Computed values

CsTi15B24Sb6 (P-31m) was studied in r²SCAN+rVV10, where its formation enthalpy equals -0.9 eV/atom.
Within DFT-r2SCAN, hR24-tungsten triboride (R-3m) is found to have a computed E_g of 0.0 eV.
Within DFT-r2SCAN, a (0 1 3) slab of MoPt2-type VPt2 is found to have an electron work function of 4.9 eV.
Within DFT-r2SCAN, Cs8Mg32Sb3As21 (P4mm) is found to have a ρ of 3.53 g cm⁻³, an energy relative to the most stable decomposition products of 7 meV per atom and an E_coh of 2.80 eV/atom.
Pt2AgAu3 (Amm2) was studied in DFT-r2SCAN, where its shear elastic modulus equals 37 GPa and its E equals 103 GPa.
Li3Ba3Sm2ScO9 (Pnma) was studied in r²SCAN+rVV10, where its average volume per atom equals 13 Å^3/atom.
Within DFT-r2SCAN, K8HfMo6O24 (P21/c) is found to have a ρ of 3.49 g cm⁻³, an energy relative to the most stable decomposition products of -6 meV per atom and an E_coh of 5.34 eV/atom.
TiMoC2 (R3m) was studied in DFT-r2SCAN, where its bulk modulus B_0 equals 310 GPa.
A (2 1 0) slab of Cu2NiSi (Cmce) (spin-restricted) was studied in DFT-r2SCAN, where its γ_surf equals 1.5 J m⁻².
Within r²SCANh, Cu24PaAs7S32 (P-42m) is found to have a computed E_g of 0.8 eV.
An interstitial nitrogen atom in Sc3Cu2Ga (Fd-3m) was studied in DFT-r2SCAN (remark: in a cell of 24 atoms), where its N–host binding energy for a single guest atom equals 4.58 eV and its change in cell volume induced by one extra nitrogen atom equals -0.3 Å³.
Mn2FeGaAl2 (C2/m) was studied in DFT-r2SCAN, where its net magnetic moment μ equals 0.0 μ_B/atom.